First-principles data

We ran optB88-vdW//r²SCAN+rVV10 on MoOCl4 adsorbed on a full inhibitor layer of bis(dimethylamino)dimethylsilane (bound by SiMe2(NMe2)2 + H* → SiC4H12N* + C2H7N; 2.1 per nm²), less one molecule per cell, on amorphous SiO2 surface bearing 4.1 OH groups per nm² (supercell area of 1.45 nm²) (remark: not checked against measurements; one patch of a glass that a learned potential made; the adsorbed precursor is ionized, so this holds only at about one per cell; the reference layer relaxed to a lower form; the slab has a lower form) and found that its adsorption energy of the intact molecule, negative when bound is -0.98 eV.
We ran DD-RSH-CAM on B on O's site in Dy2O3 (space group Ia-3) and found that its shortest B–O separation, defect charge -1 is 1.59 Å, its displacement of B from the lattice site in charge state -1 is 1.65 Å, its shortest B–Dy separation, defect charge -3 is 2.29 Å and its displacement of B from the lattice site in charge state -3 is 0.46 Å.
We ran rev-vdW-DF2 on r²SCAN+rVV10 geometries on isolated W atom on substrate-free 1T-PtS2 single layer with a cross-layer S vacancy pair on nearest-neighbour top and bottom sites (remark: not checked against measurements; the empty opening is metastable; a trap on the path costs more to leave) and found that its activation energy for penetration of the sheet from the site where it lands is 0.10 eV.
When a Ga atom (bonded to 4 O; 3.41 Å from the defect) at interstitial H (charge -1; as a hydroxyl; nearest metals Zn at 2.5 Å, Ga at 2.8 Å, In at 2.9 Å, Zn at 3.0 Å and Ga at 3.1 Å) in a-InGaZnO4 (cooling rate 270 K/ps) is calculated with HSE06 on r²SCAN geometries (remark: such values missed their lab check; a learned potential made the glass; metals trap two of the electrons, and in HSE06 such forms are almost never as stable as charge +1; includes a lasting rearrangement of the glass), the quadrupole interaction constant C_Q of the ⁷¹Ga nucleus is 28.5 MHz.
When the aqueous cleavage of the Si-N bond of SiF3-N(SiH3)2 (a cluster model of silicon nitride) by HCl (3 further explicit waters, etchant at 1 mol/L, its parts already together, associative path) is calculated with ωB97M-V/SMD//B3LYP-D4 (remark: this method missed its lab check; ωB97M-V's Si-N barriers are far below those from measured etch rates), the Gibbs energy of activation at 25 °C taken as the largest increase from the reactants or any preceding minimum is 53.8 kJ/mol and the decadic logarithm of the Eyring–Polanyi rate per bond in s⁻¹ at 25 °C with the pre-formed etchant complex at 1 mol dm⁻³ is 3.4.
When a Si vacancy with added 4 H near the interface of SiO2 on the polar faces of 4H-SiC (3.2 Å into the 4H-SiC from interface 1, the Si face, (0001), of 4H-SiC against SiO2) is calculated with r2SCAN (remark: one site in one model; not checked against measurements), the binding energy (positive if bound) relative to 4 free H atoms (Fermi level at mid-gap of 4H-SiC) is 15.75 eV and the binding energy (positive if bound) relative to 4 free H atoms (Fermi level at the CBM of 4H-SiC) is 13.35 eV.
When the reaction N-H* + Ru(PhEt)(Et-chd) → N-Ru(Et-chd)(PhEt·H)* (Ru(PhEt)(Et-chd) = (1-ethyl-1,4-cyclohexadiene)(ethylbenzene)ruthenium) at a full inhibitor layer of acetic acid (bound by AcOH + NH2* → C2H3O2* + NH3; 4.3 per nm²) on amorphous Si3N4 with 4.3 NH2 and 4.3 NH per nm² (1.16 nm² cell, gas at 10 Pa) is calculated with transition-state theory on HSE06-D3(BJ)//r²SCAN+rVV10 (remark: not checked against measurements; crowded by its periodic images; its edge-sharing tetrahedra may be unusually reactive; one patch of a glass that a learned potential made; the slab has a lower form; with estimated vibrations), the log10 of the rate constant from the adsorbed state in s⁻¹ at 250 °C is -20.7.
When a free-standing 1.12 nm thick (111) film of RuAl (space group Pm-3m) (13 atomic layers, both faces Al-terminated, with 6.5 N atoms/nm² adsorbed in an ordered layer on the top face) is calculated with r2SCAN (remark: the adsorbed layer is unstable against desorbing as molecules), the z(N) − z(highest film atom) is 0.33 Å, the d_min(N_ads–Ru) is 1.89 Å and the d_min(N_ads–Al) is 2.14 Å.
We ran LAK on r²SCAN geometries on an O atom (bonded to 2 In, 1 Ga and 1 Zn; 3.61 Å from the defect) at interstitial H (charge -1; as a hydroxyl; nearest metals Zn at 2.3 Å, Zn at 2.4 Å, Ga at 2.7 Å, Zn at 2.7 Å and Ga at 2.7 Å) in amorphous In-Ga-Zn oxide (In:Ga:Zn = 2:2:1) (remark: such values missed their lab check; a learned potential made the glass; the structure isn't a minimum in HSE06; metals trap two of the electrons, and in HSE06 such forms are almost never as stable as charge +1) and found that its electric quadrupole coupling constant C_Q of the O-17 nucleus is -1.74 MHz.
When the elementary step SiSiSi* + * → Si2* + Si* on Mo(321) is calculated with RPBE//rev-vdW-DF2 (remark: an adsorbate's atoms are at most weakly bonded to each other), the activation energy (Ea) relative to the adsorbed reactant state is 0.39 eV.
When the reaction Rh(cyclo[CH2CH2CHCHCH2CHCHCH])(Cp)* → Rh(Cp)* + cyclo[CH2CH2CHCHCH2CHCHCH]* on Rh(111) is calculated with RPBE//rev-vdW-DF2 (remark: a bond is so stretched that an adsorbate may be little more than its pieces; close to its periodic image, so may depend on the cell's size; DFT didn't follow the whole path; the saddle is mainly another motion than the bond's breaking), the activation energy (Ea) relative to the adsorbed reactant state is 1.30 eV.
When the aqueous cleavage of the Si-O bond of Si(OSiH3)2(OH)-OH (a cluster model of SiO2) by F⁻ (3 further explicit waters, etchant at 1 mol/L, associative path) is calculated with B3LYP-D4/C-PCM (remark: this method missed its lab check), the Gibbs free energy at 25 °C of the upper point relative to the lower point (points taken from the ωB97M-V barrier) is 97.4 kJ/mol.
We ran rev-vdW-DF2 on the reaction cyclo[C(C(CH2)(CH3))CHCHC(CH3)(O)CHCH]* → cyclo[C(C(CH)(CH3))CHCHC(CH3)(O)CHCH]* + H* on Ru(10-11) and found that its stretched C-H bond length in the TS geometry (bond breaking) is 1.62 Å, its absolute value of the transition-state imaginary frequency, frozen slab is 896 cm-1, its Q_ads^TS (Bader, net) is -1.31 e and its ZPE difference between transition state and initial state is -0.14 eV.
When Au4 In6 K1 (space group P-6m2) (r2SCAN-relaxed structure) is calculated with r²SCAN + SOC, the ballistic-limit conductance per cross-sectional area, current crossing the (0001) plane is 0.471 ×10¹⁵ S/m², the ballistic-limit conductance per cross-sectional area, current crossing the (10-10) plane is 0.340 ×10¹⁵ S/m², the ballistic-limit conductance per cross-sectional area, current crossing the (11-20) plane is 0.344 ×10¹⁵ S/m² and the ballistic-limit conductance per cross-sectional area, current crossing the (10-11) plane is 0.447 ×10¹⁵ S/m².
When CHNH* dissociation into CH* and NH* on the Co/Si-terminated CoSi(100) surface is calculated with RPBE//rev-vdW-DF2 (remark: not checked against measurements), the reaction energy for separately adsorbed reactants and products is 0.26 eV.
When the gas-phase reaction CHI3 → CI3 + H is calculated with a collision-limit estimate on CCSD(T)//PBE0-D3(BJ) (remark: not checked against measurements), the upper-limit estimate of log10(k∞ / s⁻¹) at T = 200 °C is -25.4, the upper-limit estimate of log10(k∞ / s⁻¹) at T = 300 °C is -18.0 and the upper-limit estimate of log10(k∞ / s⁻¹) at T = 400 °C is -12.8.
We ran LDA on cubic rocksalt (B1) GaN with calcium and silicon substituting 4.17% and 4.17% of the cations, respectively (σ = 0, single SQS configuration, Ga44Ca2Si2N48) (remark: not checked against measurements) and found that its lattice constant a is 4.201 Å.
When an As vacancy near the interface of Al2O3 on cation-terminated In0.5Ga0.5As(001) (7.9 Å into the In0.5Ga0.5As from interface 2, the lower cation-terminated (001) face of In0.5Ga0.5As against Al2O3, at a site bonded to 2 Ga + 2 In, Fermi level at the VBM of In0.5Ga0.5As, against grey As) is calculated with HSE06 (remark: one site in one model; not checked against measurements), the defect formation energy in charge state +3 is 2.81 eV, the defect formation energy in charge state +2 is 2.79 eV, the defect formation energy in charge state +1 is 2.19 eV, the defect formation energy in charge state 0 is 2.95 eV and the defect formation energy in charge state -1 is 3.60 eV.
When Co2(CO)8 adsorbed on the hydroxylated α-Al2O3 (0001) surface (15.3 bridging OH nm⁻²) (adsorbed without dissociation, 0.73/nm²) is calculated with ωB97M-V//r²SCAN+rVV10 (remark: not checked against measurements), the Ead (negative values indicate attraction to the surface) is -0.62 eV.
We ran binary-encounter-Bethe (BEB) theory on Hartree-Fock orbitals with an ωB97M-V threshold on gaseous Mo(NtBu)2H2 (name: bis(tert-butylimido)dihydridomolybdenum) (remark: not checked against measurements; Hartree-Fock's electronic state may differ from DFT's) and found that its electron-impact TICS at 70 eV is 29.4 Å², its electron-impact TICS at 100 eV is 28.8 Å², its electron-impact TICS at 200 eV is 23.0 Å², its electron-impact TICS at 500 eV is 13.6 Å² and its electron-impact TICS at 1000 eV is 8.24 Å².
When an Ag interstitial defect in 4H-SiC (space group P6_3mc) (N↑ − N↓ equivalent to 1 μB at q = 0 and 0 μB at q = -1, higher-lying local minimum at q = 0) is calculated with DD-r²SCAN (remark: one charge is never the lowest (negative U); such values missed their lab check), the vertical emission energy for radiative electron capture at charge state 0 is 0.80 eV, the vertical absorption energy for exciting an electron from the defect at charge -1 to the conduction band is 1.69 eV, the vertical emission energy for radiative capture of a hole by the defect in charge state -1 is 1.81 eV and the vertical hole photoionization energy of the defect in charge state 0 is 2.71 eV.
When the gas-phase dissociative electron attachment e⁻ + InMe2Br → InMe2 + Br⁻ is calculated with ωB97M-V//ωB97X-D3(BJ) (remark: not checked against measurements), the thermodynamic threshold energy at 0 K is 0.53 eV.
We ran r²SCAN+rVV10 on a C atom (bonded to 3 H and Pt; 4.3 Å above the adsorbate-free surface's top heavy atom; one of 2 alike) of intact adsorbed Pt(MeCp)Me3 on Ir(111)-(2×2) with 0.25 ML of O in fcc sites (adsorption density 0.98 nm⁻²) and found that its bond length d(C-H) is 1.09 Å and its bond length d(C-Pt) is 2.05 Å.
When the gas-phase dissociation SiF(NMe2)3 → SiF(NMe2)2 + NMe2 is calculated with ωB97M-V//ωB97X-D3(BJ) (remark: not checked against measurements), the ΔE_diss(0 K) is 4.43 eV.
When an O atom (bonded to 2 Ga and 1 Zn; 3.18 Å from the defect) at an O vacancy (charge 0; the missing O was bonded to 3 Ga; nearest metals Ga at 1.6 Å, Ga at 1.7 Å, Ga at 2.4 Å, Ga at 2.8 Å and Ga at 3.2 Å) in amorphous phase of In-Ga-Zn-O with 1:4:1 cation stoichiometry is calculated with HSE06 on r²SCAN geometries (remark: such values missed their lab check; a learned potential made the glass), the electric quadrupole coupling constant C_Q of the O-17 nucleus is 4.99 MHz.
When gaseous P(OEt) (name: ethoxophosphorus) is calculated with B2GP-PLYP-D3(BJ)//ωB97X-D3(BJ) (remark: not checked against measurements), the IE_v is 8.05 eV, the IP_ad is 7.68 eV, the vertical first electron affinity is 0.43 eV, the EA_ad is 0.57 eV and the VDE of the anion is 0.69 eV.
When W on Si's site in TiSi2 (space group Cmcm) (the 4c Si site whose nearest neighbor is Si at 2.38 Å) is calculated with r2SCAN (remark: not checked against measurements), the formation energy relative to the most stable W site in the extreme Ti-rich limit, where a native defect has zero formation energy is 0.00 eV, the formation energy relative to the most stable W site in the extreme Si-rich limit, where a native defect has zero formation energy is 3.41 eV and the formation energy above that of the most favorable W site, for chemical potentials at the middle of their allowed range is 1.58 eV.
We ran r2SCAN on a defect pair of C substituting for O and the Ga self-interstitial in beta-Ga2O3 (space group C2/m) (charge +1, at a 3-fold site of O and a 4-fold site of Ga, C1 but nearly Cs symmetry, local vibrational mode: the only one) (remark: its lab check passed, but had no case like this) and found that its mode frequency (harmonic) is 936 cm-1 and its harmonic LVM frequency (defect carbon as ¹³C instead of ¹²C) is 904 cm-1.
We ran a collision-limit estimate on ωB97M(2)//PBE0-D3(BJ) with Lindemann falloff on the gas-phase reaction ZrCl3 → ZrCl2 + Cl (remark: not checked against measurements; a ground state's spin is unsure) and found that its log10(k_max / s⁻¹) at 300 °C in 100 Pa N2, with k_max an upper bound on the rate constant is -32.2.
We ran B2GP-PLYP-D3(BJ)//ωB97X-D3(BJ) on the gas-phase dissociative ionization e⁻ + tmeda → (CH3)2NCHCH2N(CH3)2 + H⁺ + 2 e⁻ (parent molecule: tetramethylethylenediamine) (remark: this method's mean absolute error is over its lab check's limit) and found that its thermodynamic threshold energy at 0 K is 17.27 eV.
When an isolated neutral Co–Ag atom pair (lowest-lying state found, measured from the free-atom dissociation limit) is calculated with scalar-relativistic LDA (remark: not checked against measurements), the pair potential V(r) at r = 0.7 Å is 571.0 eV, the pair potential V(r) at r = 0.8 Å is 333.8 eV, the pair potential V(r) at r = 0.9 Å is 204.4 eV, the pair potential V(r) at r = 1 Å is 128.3 eV, the pair potential V(r) at r = 1.1 Å is 81.08 eV and the pair potential V(r) at r = 1.2 Å is 50.96 eV.
We ran r²SCAN+rVV10 on the band of the O-H stretch of OH bonded to Mo and Zn (one mode per cell) at the reacting site after the step O-H* + MoO2Cl2 → O-MoO2Cl* + HCl on hydroxylated wurtzite ZnO(0001), with 5.6 bridging OH per nm² (1.1 nm² cell) (remark: the slab has an unscreened polarization field; the product may have lower forms) and found that its bond length averaged over the stretching bonds is 0.966 Å and its interatomic force constant along the bond axis, from the Cartesian Hessian is 48.0 eV/Å².